Simulation summary

[DFT-LDA] AuCu3-type PuAl₃: D(E) averaged from about 0.4 eV below to about 0.4 eV above EF = 1.123 states/eV per atom, largest local magnetic moment (spin contribution) = 5.025 μ_B
[PBEsol+U] Sr2ZrTaO6 [Fm-3m]: D(E) averaged from about 0.2 eV below to about 0.2 eV above EF = 0.186 states/eV per atom
[SevenNet-l3i5 (machine-learned potential)] SrPd₂In [P6₃/mmc]: volume per atom = 24.2 Å³ per atom
[DFT (PBEsol)] LaTaN₂O [Fmmm]: electron band mass = 0.34 mₑ
[optB88-vdW+U] NpOSe [P4/nmm] (remark: doubtful: the cells may be in different spin or electronic states, so their differences needn't come from the stated change): D(E) averaged from about 0.2 eV below to about 0.2 eV above EF = 1.032 states/eV per atom, spin polarisation in the vicinity of the Fermi level = 78.21 %, largest local magnetic moment (spin contribution) = 3.382 μ_B
[rev-vdW-DF2] ordered SnS₁.₂₅Te₀.₇₅ [P3m1], uniaxial [11̄00] strain of +1%: D(E) averaged from about 0.4 eV below to about 0.4 eV above EF = 0.356 states/eV per atom, E_strained − E_unstrained = 0.350 meV/atom, uniaxial stress (+ tensile, − compressive) = 0.552 GPa
[r2SCAN+SOC] Ca₈Pd₅AuZn₂ [Fmm2], Fmm2-ordered, unlike-pair fraction 33%: D(E) averaged from about 0.4 eV below to about 0.4 eV above EF = 0.422 states/eV per atom
[hybrid DFT (HSE06)] Rb2MgMnF6 [P4/mmm], +1% biaxial strain in the (001) plane (remark: not the ground state): largest local magnetic moment (spin contribution) = 4.653 μ_B, E_strained − E_unstrained = 0.878 meV/atom, mean in-plane stress (negative in compression) = 1.251 GPa